First-principles data

an added Nb atom in a-Si3N4 (q = +1, E_F = E_g/2 above the VBM, average of the lowest-energy sites of all cells) was studied in PBEsol on r2SCAN geometries (remark: not checked against measurements; a learned potential made the glass; the guest binds to a flaw of the glass in some cells; this method may prefer other sites), where its solution energy referenced to bulk Nb equals 1.20 eV and its insertion energy relative to an isolated Nb atom equals -6.50 eV.